DFT results

We ran PBE+D3(BJ) on a two-dimensional crystal of indium monosulfide (2L, parallel, top-layer S over bottom-layer In) and found that its lattice constant a is 3.880 Å, its mean distance to the closest neighbouring atom is 2.537 Å, its thickness t measured between outermost atomic centres is 13.24 Å and its center-to-center interlayer distance is 8.053 Å. We ran r²SCAN on CsSnBr₂Cl (space group P4/mmm) and found that its hole effective mass (harmonic mean over directions) is 0.073 m₀. We ran PBEsol on SnPbSeS (space group P4/mmm) and found that its formation enthalpy is -0.49 eV atom⁻¹. We ran r²SCAN on a two-dimensional crystal of molybdenum ditelluride (remark: doubtful: it includes the strain energy of another functional's geometry) and found that its formation enthalpy is -0.28 eV atom⁻¹. We ran HSE06 on a two-dimensional crystal of ZrSSe (two monolayers stacked with a 180° twist, selenium above sulfur) and found that its computed min. direct gap is 1.895 eV. When SiGeN₂O (space group Cm) ((2,2) superlattice) is calculated with LDA (remark: doubtful), the hole effective mass (harmonic mean over directions) is 2.691 m₀. When a two-dimensional crystal of SnSTe is calculated with PET-OMAD-S (machine-learned potential) (remark: doubtful: it includes the strain energy of another functional's geometry), the formation enthalpy is -0.18 eV atom⁻¹. We ran PBEsol on ordered Hf₀.₅Zr₀.₅SnO₄ (space group P2₁) ((2,2) superlattice) and found that its hole effective mass (harmonic mean over directions) is 1.812 m₀.